Calculated properties

compound & symmetry & system & method & remark & result \\
\hline
Mg2SiSe4 & Pnma & - & r²SCAN & - & first-neighbor distance r(Si–Se) 2.25 Å; first-neighbor distance r(Mg–Se) 2.69 Å \\
monoclinic CuSi2P3(010) & Cc, #9 & outermost layer CuSiP2, subsurface Si2P2 & r²SCAN & - & displacement of surface phosphorus atoms away from the middle of the slab 0.09 Å; displacement of surface copper atoms away from the middle of the slab -0.45 Å; displacement of surface silicon atoms away from the middle of the slab -0.57 Å \\
alpha-cristobalite GeO2(101) & - & outermost layer O, subsurface O and Ge & r²SCAN & - & energy of occupied surface states above the valence band maximum 0.69 eV; depth of empty surface states below the conduction band minimum 0.27 eV; mean of the two principal surface stresses (tension positive) 0.5 N/m \\
monoclinic ZrO2 & P21/c & C on O's site next to Nb on Zr's site & HSE & - & binding energy of the complex (energy cost of separating the pair) for (C_O-Nb_Zr)^{3+} from C_O^{2+} + Nb_Zr^{+} 0.55 eV; binding energy of the complex (energy cost of separating the pair) for (C_O-Nb_Zr)^{-} from C_O^{2-} + Nb_Zr^{+} 1.38 eV; binding energy of the complex (energy cost of separating the pair) for (C_O-Nb_Zr)^{2-} from C_O^{2-} + Nb_Zr^{0} 0.37 eV \\
orthorhombic Sr3Sn2O7(111) & Cmcm, #63 & outermost layer O, subsurface Sr, from the bulk band edges & HSE & - & E_vac − E_CBM 1.77 eV \\
tetragonal Y2Mo3O12 & P-421m, #113 & Cl_O, frac. coords [0.04, 0.81, 0.1], Wyckoff symbol 8f & r²SCAN with HSE06 band edges & - & 0–0 transition energy for hole capture starting from charge state 0 4.00 eV; reorganization energy for hole capture by the q = 0 defect 1.16 eV; mean energy of the phonons coupled to hole capture by a centre of charge 0 77 meV; classical hole capture barrier from the configuration coordinate diagram (initial charge 0) 1.76 eV; emission peak energy for radiative hole capture in charge state 0 2.85 eV; emission linewidth at 300 K for hole capture by the 0 charge state 0.74 eV \\
triclinic Ba2P2TeO9 & P-1, #2 & H_i, Δμ at the growth limit of lowest defect ΔH_f & r²SCAN with HSE06 band edges & - & E_form (E_F at midgap) 0.83 eV \\
trigonal BaBPO5 & P3121, #152 & neutral V_P, P-rich & r²SCAN & - & energy of formation 11.86 eV \\
monoclinic K4Na2Si6O15(10-1) & C2/c, #15 & outermost layer K, subsurface K, Na, O, O, O and Si, from the bulk band edges & HSE & - & IP 4.44 eV \\
monoclinic HfO2 & - & gold hopping between interstitial positions, q=+3 & r²SCAN & this method missed its lab check & migration energy barrier for 3D percolation 3.82 eV \\
trigonal ScTiSbO6 & P-31c, #163 & Sb_Ti & r²SCAN with HSE06 band edges & further charges may be stable & (0/+) thermodynamic transition level above the valence band edge 3.84 eV; (0/+) thermodynamic transition level below the conduction band edge 0.60 eV \\
beta-Ga2O3 & C2/m & S on O's site next to a vacancy of Ga & r²SCAN & S_O–v_Ga can rearrange into a lower defect & (−/0) thermodynamic transition level above the valence band edge 2.16 eV; (3−/−) thermodynamic transition level above the valence band edge 2.16 eV \\
orthorhombic Tb3GaO6(010) & Cmc21, #36 & outermost layer 2 O, subsurface O & r²SCAN & - & displacement of surface oxygen atoms away from the middle of the slab -0.43 Å \\
2H-MoS2 & - & (Ti_Mo–V_Mo) defect complex & HSE & - & binding energy of the complex (energy cost of separating the pair) for E_F at the VBM 0.91 eV; binding energy of the complex (energy cost of separating the pair) for E_F at midgap 0.54 eV; binding energy of the complex (energy cost of separating the pair) for neutral defects 0.91 eV \\
cubic diamond (C) & - & Ga_C, Δμ at the growth limit of lowest defect ΔH_f & r²SCAN with HSE06 band edges & further charges may be stable & formation energy E_f of the defect with charge 0 for a Fermi level at the top of the valence band 8.67 eV; formation energy E_f of the defect with charge -1 for a Fermi level at the top of the valence band 9.99 eV \\
rhombohedral Ga7Te10(01-12) & R32, #155 & outermost layer Ga, subsurface Ga and Te & r²SCAN+rVV10 & - & displacement of surface gallium atoms away from the middle of the slab -0.68 Å \\